{"formula": "Cl at the (11-21)[1-100] symmetric tilt grain boundary in hcp Ru", "case": "substituting for Ru, 4.77 solute atoms per nm²", "xc": "DFT-r2SCAN", "remark": "the solute changed the boundary's structure", "nearest-neighbor Cl-Ru distance (shortest) [angstrom]": 2.28, "Cl solute Bader net charge [e]": -0.50, "normal expansion relative to the clean grain boundary [angstrom]": 0.04}